Simulation summary

Formula; Space group; Functional; Remark; Result
potassium tetrafluorogallate (KGaF₄); #62; r²SCAN; -; "electron effective mass me* along the c direction 0.54 m_0; me*[010] 0.56 m_0; electron mass parallel to the a-axis 0.70 m_0"
Cs₂PbTa₂O₇; #44; HSE; -; "calculated direct band gap 4.77 eV; calculated Eg^SOC 4.06 eV; calculated min. direct gap (incl. SOC) 4.66 eV"
Sc₃AlN; #65; r²SCAN; -; ΔEf -1.11 eV atom⁻¹
K2USnO6; Fm-3m; r²SCAN; -; "Bader volume averaged over K sites 17.0 Å3; Bader volume averaged over U sites 13.9 Å3; Bader volume averaged over Sn sites 10.0 Å3; Bader volume averaged over O sites 14.2 Å3"
magnesium gallium selenide (MgGa₂Se₄); #111; r²SCAN+rVV10; -; "basal-plane hole effective mass 0.80 m_0; mh* along c 2.6 m_0"
Sc₅HfRh₆; #65; r²SCAN; -; "average Bader charge of Sc 1.58 e; average Bader charge of Hf 1.63 e; average Bader charge of Rh -1.59 e"
La2(HPO3)3·2H2O; P-1; r²SCAN; -; "ratio of bulk modulus to shear modulus 2.21; longitudinal sound velocity 4.52 km/s; S-wave velocity VS 2.40 km/s; Debye-averaged speed of sound 2.68 km/s; θ_Debye 353 K; κ_min 1.0 W/(m K)"
FeTa₂S₆; #8; r²SCAN+rVV10 shifted to the HSE06 gap; -; "calculated absorption onset energy minus bandgap 0.28 eV; photon energy hν at the 10 per micron onset of direct absorption 2.39 eV; direct-transition absorption coefficient α(589 nm) 0.32 per μm; theoretical maximum power conversion efficiency of a 0.5 μm thick solar cell from direct absorption 16.5 %"
Ni3Cu13; Amm2; r²SCAN; -; density of states at the Fermi energy 0.45 per eV per atom
Ag₆Ga₃Al₂; #166; r²SCAN; -; "number of 4d electrons per silver atom in filled states 9.8; occupied Ag 4d band centre relative to EF -5.37 eV; number of 4s electrons per gallium atom in filled states 1.3; occupied Ga 4s band centre relative to EF -6.01 eV; number of 4p electrons per gallium atom in filled states 2.2; occupied Ga 4p band centre relative to EF -3.99 eV"
rock-salt nickel hydride; -; r²SCAN; -; NN Ni–H separation 1.84 Å
CoSnGe; #216; r²SCAN; -; "imaginary dielectric function ε2 (interband only) at 0.5 eV 35; imaginary dielectric function ε2 (interband only) at 0.75 eV 23; imaginary dielectric function ε2 (interband only) at 1 eV 19; imaginary dielectric function ε2 (interband only) at 1.25 eV 16; imaginary dielectric function ε2 (interband only) at 1.5 eV 14; imaginary dielectric function ε2 (interband only) at 2 eV 23"
Sc4Ir5Zn; P4/mmm; r²SCAN; -; "imaginary dielectric function ε2 (interband only) at 0.5 eV 43; imaginary dielectric function ε2 (interband only) at 0.75 eV 50; imaginary dielectric function ε2 (interband only) at 1 eV 59; imaginary dielectric function ε2 (interband only) at 1.25 eV 35; imaginary dielectric function ε2 (interband only) at 1.5 eV 23; imaginary dielectric function ε2 (interband only) at 2 eV 14"
Hf₄ZnInC₂; #187; r²SCAN; -; "absorption cross section per unit volume of a small sphere in water from 400 to 700 nm 17 μm²/μm³; absorption cross section per unit volume of a small sphere in water from 700 to 1350 nm 6.3 μm²/μm³"
Ba₄SrInGa₅; #187; r²SCAN; metallic, and in good metals electrons carry most of the heat; "ratio of bulk modulus to shear modulus 1.36; longitudinal sound velocity 3.17 km/s; S-wave velocity VS 1.93 km/s; Debye-averaged speed of sound 2.14 km/s; θ_Debye 202 K; κ_min 0.39 W/(m K)"
ordered BaZn₂In₀.₅Al₁.₅; #115; r²SCAN; -; density of states at the Fermi energy 0.43 per eV per atom
Nb₄VGa₃; #140; r²SCAN; -; "Ga–Ga nearest-neighbor distance 2.50 Å; V–V nearest-neighbor distance 2.50 Å; NN V–Ga separation 2.60 Å; NN Nb–Ga separation 2.71 Å"
Rb₃Ge₂Br₇; #14; r²SCAN+rVV10; -; "electron DOS mass mde 2.9 m_0; effective density of states in the conduction band at room temperature 1.3e+20 cm⁻³; CB1–CB2 separation 0.00 eV; hole effective mass mp* 3.5 m_0; density-of-states mass md* for holes 4.3 m_0; VB effective density of states at room temperature 2.2e+20 cm⁻³"
MgFe(SeO4)2; I-4m2; r²SCAN+U; -; "basal-plane hole effective mass 36 m_0; mh* along c 40 m_0"
KAuH₂Cl₈; #2; r²SCAN+rVV10 shifted to the HSE06 gap; -; "photon energy hν at the 1 per micron onset of direct absorption 3.37 eV; calculated absorption onset energy minus bandgap 0.43 eV; photon energy hν at the 10 per micron onset of direct absorption 3.84 eV; direct-transition absorption coefficient α(589 nm) 0.00 per μm; theoretical maximum power conversion efficiency of a 0.5 μm thick solar cell from direct absorption 2.7 %"
NaCdP; Pnma; r²SCAN; -; "ratio of bulk modulus to shear modulus 1.88; longitudinal sound velocity 4.43 km/s; S-wave velocity VS 2.47 km/s; Debye-averaged speed of sound 2.75 km/s; θ_Debye 297 K; κ_min 0.69 W/(m K)"
CaLa₄Pt₄; #87; r²SCAN; -; "intensity reflection coefficient at 450 nm 23 %; intensity reflection coefficient at 550 nm 54 %; intensity reflection coefficient at 633 nm 62 %; intensity reflection coefficient at 650 nm 64 %"
KPb2LaBr8; P2/m; r²SCAN+rVV10; -; calculated min. direct gap (incl. SOC) 2.81 eV
C₁₀H₂₂Cl₂N₂O₄; #2; r²SCAN+rVV10 shifted to the HSE06 gap; -; "refractive index n for 589 nm light polarised at 48° to the c axis 1.52; refractive index n for 589 nm light polarised at 43° to the c axis 1.58; index of refraction at 22° to the a-axis for a wavelength of 589 nm 1.66"
Mo₅Pt₄; #139; r²SCAN; -; DOS(EF) (with SOC) 0.74 per eV per atom
C₂₈H₁₆Cu₂F₈N₂O₁₀; #2; r²SCAN+rVV10; -; "Vzz at the N nucleus -5.21 ×10²¹ V/m²; EFG asymmetry parameter η at the N site 0.05; magnitude of e²qQ/h at the N site 2.57 MHz; highest ν_NQR(N) 1.96 MHz; Vzz at the Cu nucleus -9.58 ×10²¹ V/m²; EFG asymmetry parameter η at the Cu site 0.04"
C₆H₄Cl₂CuN₂; #14; r²SCAN+rVV10; -; effective mass of electrons 7.80 m_0
Hf6NiRh5; Immm; r²SCAN; -; "imaginary dielectric function ε2 (interband only) at 0.5 eV 138; imaginary dielectric function ε2 (interband only) at 0.75 eV 61; imaginary dielectric function ε2 (interband only) at 1 eV 25; imaginary dielectric function ε2 (interband only) at 1.25 eV 13; imaginary dielectric function ε2 (interband only) at 1.5 eV 12; imaginary dielectric function ε2 (interband only) at 2 eV 8.8"
InTiVBr₆; #5; r²SCAN+U+rVV10; -; V/N 30.8 Å^3/atom
Sr₄CrNb₃O₁₂; #229; r²SCAN+U; -; "ħω_p 2.43 eV; rms band velocity at the Fermi level 3.81 ×10⁵ m/s; ρ0 × λ 33.7 ×10⁻¹⁶ Ω m²; current spin polarization -100 %"
Ni₉SnSi₂; #123; r²SCAN; -; ΔEf -0.32 eV atom⁻¹
gold(I) fluoride (AuF); #62; r²SCAN+rVV10; -; "elastic stiffness C11 74.9 GPa; elastic stiffness C12 63.1 GPa; elastic stiffness C13 36.7 GPa; elastic stiffness C22 182 GPa; elastic stiffness C23 60.5 GPa; elastic stiffness C33 36.6 GPa"